Computed values

According to r²SCAN+rVV10, the reaction SiCl3CH3(g) → SiCl2CH3* + Cl* (dissociative adsorption; SiCl2CH3 goes to the C atom and Cl to the Si atom) at two bonded surface atoms (bare Si and bare C) on otherwise H-terminated 4H-SiC(11-20) (slab area 1.07 nm² per cell) has a change in outward dipole moment per cell from the initial surface to the transition state of -0.05 e Å and a Δμ⊥ of the cell (outward), products adsorbed relative to the surface before the step of -0.32 e Å.
According to r²SCAN+rVV10, the etch step (*Ge)2(*GeBr)GeBr + H(g) → (*Ge)(*GeBr)GeHBr + *Ge• (H• breaking the Ge-Ge back bond) on Ge(100)-(2×1), with one Br on each dimer atom (1.28 nm² cell) has a shift in the cell's outward dipole moment in the adsorbed-product state, referenced to the surface before the step of 0.02 e Å.
At the r²SCAN+rVV10 level, the etch step (*Ge)2(*SiCl)GeCl + Cl(g) → (*Ge)(*SiCl)GeCl2 + *Ge• (Cl• breaking the Ge-Ge back bond) on Si0.5Ge0.5(100)-(2×1), with one Cl on each dimer atom (at a site with one Ge that starts bonded to Cl at 2.16, Ge at 2.44, Ge at 2.45 and Si at 2.47 Å, whose 2.44 Å bond breaks, 1.22 nm² cell) (remark: one random arrangement of the alloy) shows a shift in the cell's outward dipole moment in the adsorbed-product state, referenced to the surface before the step of -0.04 e Å.
At the r²SCAN+rVV10 level, the etch step Cl2(g) → Cl (held as an anion, near the surface but with no covalent bond to it) + Cl (on the site's neighbour Si), with the surface's Si-Si parted, and Si-H formed (the first reaction of Cl2 near the Si-Si chain bond of (*Si)(*SiH)2SiH) on H-covered Si(110) with one adatom bound to each topmost Si (supercell cross-section 1.25 nm²) shows a change in outward dipole moment per cell from the initial surface to the transition state of -1.16 e Å and a Hirshfeld charge of the reacting Si in the TS of 0.10 e.
At the r²SCAN+rVV10 level, the etch step (*O)2SiF2 + HF(g) + HF(g) → (*O)SiF3 + *OH + HF(g) (HF breaking the Si-O back bond, with a second HF as the proton's relay; once the site has reacted with 1 HF) on SiO2 (amorphous, F coverage 4.1 nm⁻²) (Si center, neighbors before reaction F (1.56 Å), F (1.57 Å), O (1.60 Å) and O (1.60 Å), scission of the 1.60 Å bond, 1.45 nm² cell) (remark: one patch of a glass that a learned potential made; one site of one small amorphous model; the surface is metastable, as it has a lower form) shows a change in outward dipole moment per cell from the initial surface to the transition state of 0.22 e Å and an outward surface dipole change per cell from before to after the step, with any gas-phase product removed of 0.14 e Å.
At the r²SCAN+rVV10 level, the reaction B(C2H5)3(g) + NH2* → NH(B(C2H5)2)* + C2H6(g) (exchange with a surface group; the two bonds swap partners) at a surface Al atom on AlN(0001) otherwise covered with H (H on three top atoms in four, a neighbouring Al bears H, 1.00 nm² cell) (remark: the surface rearranged as it relaxed) shows a change in outward dipole moment per cell from the initial surface to the transition state of 0.12 e Å and an outward dipole moment change Δμ per cell after the reaction step, relative to the surface before it, excluding any gas-phase product of 0.08 e Å.